Simulation summary

| Formula | Symmetry | Functional | Calculated least direct gap [eV] | Calculated band gap with spin-orbit coupling [eV] |
|---|---|---|---|---|
| orthorhombic Sr3AgF7 | Cmcm | DFT-HSE06 | 4.31 | 4.26 |